{"formula": "bare W(110)", "case": "reaction [C4H9S]* + MoCl5 → Cl* + [C4H9S]MoCl4 at a full inhibitor layer of butanethiol (bound by BuSH → C4H9S* + ½ H2; 6.1 per nm²), less one molecule per cell,, 1.48 nm² cell", "xc": "r²SCAN+rVV10", "remark": "not checked against measurements; from a constrained structure, not a true saddle; the reference layer relaxed to a lower form; the top may be a constrained point on the way into the layer", "transition-state energy (relative to the separated reactants) [eV]": -1.21}
{"formula": "TiN(111) covered by a complete O layer continuing the N sublattice, with H on one third of the O atoms", "case": "reaction O-H* + WCl5 → O-WCl4* + HCl, cell footprint 0.93 nm²", "xc": "RPBE//r²SCAN+rVV10", "remark": "r2SCAN+rVV10 missed its lab check on barriers; a lower path may exist; other bonds change too", "transition-state energy (relative to the separated reactants) [eV]": 1.26}
{"formula": "bare a-HfO2", "case": "reaction [C2H6N]* + Ru(EtCp)2 → EtCp* + [C2H6N]Ru(EtCp) (Ru(EtCp)2 = bis(ethylcyclopentadienyl)ruthenium) at a full inhibitor layer of (dimethylamino)trimethylsilane (bound by SiMe3(NMe2) → SiC3H9* + C2H6N*; 0.8 per nm²), cell footprint 1.19 nm²", "xc": "r²SCAN+rVV10", "remark": "not checked against measurements; an unconfirmed saddle; one patch of a glass that a learned potential made", "transition-state energy (relative to the separated reactants) [eV]": 2.62, "activation barrier (from the adsorbed state) [eV]": 3.75}
{"formula": "pristine Ru(0001)", "case": "reaction Ru(tmm)(CO)3 → C7H5O3Ru* + H* (by C-H scission; Ru(tmm)(CO)3 = tricarbonyl(trimethylenemethane)ruthenium) at a full inhibitor layer of butanoic acid (bound by nPrCOOH → C4H7O2* + ½ H2; 6.3 per nm²), cell footprint 1.57 nm²", "xc": "optB88-vdW//r²SCAN+rVV10", "remark": "not checked against measurements; from a constrained structure, not a true saddle; the inhibitors move aside, over an unknown barrier", "transition-state energy (relative to the separated reactants) [eV]": 7.05, "activation barrier (from the adsorbed state) [eV]": 7.51, "shift of the transition-state energy by the inhibitor (inhibited less uninhibited surface, each at its best site) [eV]": 9.77}
{"formula": "pristine Cu(111)", "case": "reaction HfCp(OMe)3 → Hf(OMe)3* + C5H5* (HfCp(OMe)3 = (cyclopentadienyl)trimethoxohafnium) at a full inhibitor layer of aniline (bound by aniline → C6H6N* + ½ H2; 5.4 per nm²), less one molecule per cell,, cell footprint 1.48 nm²", "xc": "r²SCAN+rVV10", "remark": "not checked against measurements; from a constrained structure, not a true saddle; the top may be a constrained point on the way into the layer", "transition-state energy (relative to the separated reactants) [eV]": 1.16, "shift of the transition-state energy by the inhibitor (inhibited less uninhibited surface, each at its best site) [eV]": 1.73}